Computed values

Compound	Case	Theory	Remark	Shortest W–neighbor distance in the first coordination shell [Å]
ordered W0.5Mo0.5O3	2D sheet, +2.4% biaxial strain in its plane	PBE	doubtful	1.689